First-principles data

PBEsol predicts that the band of the O-H stretch of weakly hydrogen-bonded OH bonded to Si (the higher in wavenumber of 2 such; 3 modes per cell) at the reacting site before the step Al-O-H* + HfCl4 → Al-O-HfCl3* + HCl (earlier: AlMe3 monomer binds at O-H and loses Me as CH4, then H2O replaces the grafted group's Me with OH, releasing CH4 (twice)) on alpha-cristobalite SiO2 (101) surface carrying 4.9 × 10¹⁴ single silanols/cm² (supercell cross-section 1.6 nm²) (remark: not checked against measurements) has an infrared band strength per cell for out-of-plane polarisation of 78 km/mol.